compound, space group, system, functional, remark, surface energy [J/m2]
(100)-oriented caesium lead triiodide surface, "Cmcm, orthorhombic", film thickness 9.4 Å, HSE06, -, 0.1
(11-20)-oriented AlB2-type tantalum diboride surface, "P6/mmm, hexagonal", film thickness 9.3 Å, PBEsol, -, 2.7
(11-20)-oriented Al2NiSr surface, "R3m, rhombohedral", film thickness 8.4 Å, r²SCAN, -, 1.0
(11-20)-oriented AuHf4GeN2 surface, "P-6m2, hexagonal", film thickness 6.4 Å, r²SCAN, -, 1.8
(010)-oriented ScAsTe surface, "Pnma, orthorhombic", film thickness 7.8 Å, LDA, doubtful: it includes the strain energy of another functional's geometry, 1.2
(100)-oriented Al4InSb5 surface, "I-4m2, tetragonal", film thickness 4.4 Å, WC, doubtful: it includes the strain energy of another functional's geometry, 0.5
(110)-oriented ZnNi2Mo surface, "P4/mmm, tetragonal", film thickness 5.6 Å, HSE06, doubtful: it includes the strain energy of another functional's geometry, 2.4
NpS, Fm-3m, "(001) surface, 10.8 Å film", r²SCAN, -, 0.5
(0001)-oriented AgPt8 surface, "P-31m, trigonal", film thickness 6.8 Å, r²SCAN+SOC, -, 1.6
Ni2SeTe2, P-1, "(100) surface, 10.9 Å film", r²SCAN, "doubtful: the cells may differ in a second way, such as a distortion that only some of them made, so their differences needn't come from the stated change", 0.3
Sc3Ru2Cu, P4/mmm, "(110) surface, 4.5 Å film", PET-OMat-S (machine-learned potential), -, 1.5
(101)-oriented Nb5Te4 surface, "I4/m, tetragonal", film thickness 3.4 Å, PBEsol, -, 1.3
(0001)-oriented Co9NbTa2 surface, "R-3m, rhombohedral", film thickness 6.2 Å, MACE-MPA-0 (machine-learned potential), -, 2.6
(11-20)-oriented WCrN2 surface, "R3m, rhombohedral", film thickness 7.1 Å, r²SCAN, not the ground state, 2.2
(010)-oriented Ir2Ba2BGe2 surface, "C2/m, monoclinic", film thickness 8.6 Å, r²SCAN, -, 1.1
(001)-oriented In4Rh surface, "P4/mmm, tetragonal", film thickness 12.0 Å, WC, doubtful: it includes the strain energy of another functional's geometry, 0.6